transition-state theory on optB88-vdW//r²SCAN+rVV10 gives the reaction O-H* + Ru(acac)2(CO)2 → O-Ru(acac)(CO)2* + Hacac (Ru(acac)2(CO)2 = bis(acetylacetonato)dicarbonylruthenium) at a full inhibitor layer of (dimethylamino)trimethylsilane (bound by SiMe3(NMe2) + H* → SiC3H9* + C2H7N; 0.7 per nm²) on methyl-terminated amorphous SiO<sub>2</sub> with residual OH (2.8 Si-CH<sub>3</sub> and 1.4 OH per nm²), a model of SiOCH (10 Pa gas pressure, 1.45 nm² cell) (remark: not checked against measurements; from a constrained structure, not a true saddle; one patch of a glass that a learned potential made; the slab may have a lower form; the top may be a constrained point on the way into the layer; with estimated vibrations) a log10 of the net rate per site in s⁻¹ at 150 °C, for this reaction in the absence of competing ones of -14.2, a log10 of the net rate per site in s⁻¹ at 250 °C, for this reaction in the absence of competing ones of -10.9 and a log10 of the net rate per site in s⁻¹ at 350 °C, for this reaction in the absence of competing ones of -8.7.

transition-state theory on optB88-vdW//r²SCAN+rVV10 gives the reaction HfCp(NMe2)3 → Hf(C5H5)(NMe2)2* + NMe2* (HfCp(NMe2)3 = (cyclopentadienyl)tris(dimethylamido)hafnium) at a full inhibitor layer of (dimethylamino)dimethyl(octyl)silane (bound by SiMe2(nOct)(NMe2) → SiC11H26N* + CH3*; 1.3 per nm²) on bare W(110) surface (10 Pa gas pressure, 1.48 nm² cell) (remark: not checked against measurements; an unconfirmed saddle; the inhibitors move aside, over an unknown barrier; the product can fall back, so it assumes a further step that takes 1 s; with estimated vibrations) a log10 of the net rate per site in s⁻¹ at 150 °C, for this reaction in the absence of competing ones of -24.4, a log10 of the net rate per site in s⁻¹ at 250 °C, for this reaction in the absence of competing ones of -23.5 and a log10 of the net rate per site in s⁻¹ at 350 °C, for this reaction in the absence of competing ones of -23.0.